Within r²SCAN, the La-Au-Zn-Al compound La2Au4ZnAl3 in P-4m2 is found to have an electrons per atom (filled shells, Zn 3d) of 10, a band centre from the Fermi level (filled shells, Zn 3d) of -7.39 eV, an electrons per atom (filled shells, Al 3p) of 2.4 and a band centre from the Fermi level (filled shells, Al 3p) of -2.87 eV. Within r2SCAN+U, Cu9O2(SeO3)4Cl6 in P1 is found to have an electrons per atom (filled shells, O 2p) of 5.0 and a band centre from the valence band top (filled shells, O 2p) of -3.44 eV. the Hf-Zr-Al compound Hf2Zr3Al in Pmc21 was studied in r²SCAN, where its electrons per atom (filled shells, Hf 5d) equals 3.0, its band centre from the Fermi level (filled shells, Hf 5d) equals -1.67 eV, its electrons per atom (filled shells, Zr 4d) equals 3.1, its band centre from the Fermi level (filled shells, Zr 4d) equals -1.61 eV, its electrons per atom (filled shells, Al 3p) equals 2.3 and its band centre from the Fermi level (filled shells, Al 3p) equals -2.40 eV. Within r²SCAN, Na2Pt(SeO3)2 in C2/m is found to have an electrons per atom (filled shells, Pt 5d) of 8.3, a band centre from the valence band top (filled shells, Pt 5d) of -1.48 eV, an electrons per atom (filled shells, Se 4p) of 2.1, a band centre from the valence band top (filled shells, Se 4p) of -5.86 eV, an electrons per atom (filled shells, O 2p) of 4.8 and a band centre from the valence band top (filled shells, O 2p) of -3.95 eV. Within r²SCAN, scandium rhodium phosphide (Sc3Rh4P4) in Immm is found to have an electrons per atom (filled shells, Sc 3d) of 1.9, a band centre from the Fermi level (filled shells, Sc 3d) of -2.72 eV, an electrons per atom (filled shells, Rh 4d) of 8.2, a band centre from the Fermi level (filled shells, Rh 4d) of -3.32 eV, an electrons per atom (filled shells, P 3p) of 3.7 and a band centre from the Fermi level (filled shells, P 3p) of -4.82 eV. C8H6N2O2 in P-1 was studied in r2SCAN+rVV10, where its electrons per atom (filled shells, N 2p) equals 3.8 and its band centre from the valence band top (filled shells, N 2p) equals -4.50 eV. C16H30Cl4N4O2U in P-1 was studied in r2SCAN+rVV10, where its electrons per atom (filled shells, N 2p) equals 3.0, its band centre from the valence band top (filled shells, N 2p) equals -5.50 eV, its electrons per atom (filled shells, H 1s) equals 0.7, its band centre from the valence band top (filled shells, H 1s) equals -4.69 eV, its electrons per atom (filled shells, U 6d) equals 1.8 and its band centre from the valence band top (filled shells, U 6d) equals -2.66 eV. Within r²SCAN, the Sr-Ag-Zn-Sn compound SrAg2ZnSn in Imm2 is found to have an electrons per atom (filled shells, Sn 5p) of 3.7 and a band centre from the Fermi level (filled shells, Sn 5p) of -2.53 eV.